Q: What does r2SCANh give for SrAlGeH in P3m1?
A: The calculated band gap is 1.41 eV.